Simulation summary

formula; case; theory; remark; result
vapor-phase conversion of RhCl(PF3)2 into RhH2Cl(PF3)2 via H2 oxidative addition; -; r2SCAN-D4//ωB97X-D3(BJ); the same calculation in ωB97M-V missed its lab check on transition metals' reaction enthalpies; H(products) − H(reactants) at 298 K -39.7 kJ mol⁻¹
the gas-phase reaction cyclo[C(O)CH2CHCHCHCHCHCH] → cyclo[C(O)CH2CHCHCHCHCCH] + H; -; ωB97M-V//PBE0-D3(BJ); "not checked against measurements; a species has a lower, rearranged form"; 298 K enthalpy of reaction 408.5 kJ mol⁻¹
gas-phase reaction Mo(cyclo[CH2CHCHCHCHCHCH])(CO)2 + HOSiH2OSiH2OH → MoH(cyclo[CH2CHCHCHCHCHCH])(OSiH2OSiH2OH)(CO)2; "second reactant: a molecular model of a pair of neighbouring silanols; surface modeled: silica"; PBE0-D3(BJ)//ωB97X-D3(BJ); "not checked against measurements; a species has a lower, rearranged form"; H(products) − H(reactants) at 298 K -72.4 kJ mol⁻¹
gas-phase reaction Al(CH3)2I → Al(CH3) + CH3I; -; r2SCAN+rVV10//PBE0-D3(BJ); not checked against measurements; 298 K enthalpy of reaction 336.5 kJ mol⁻¹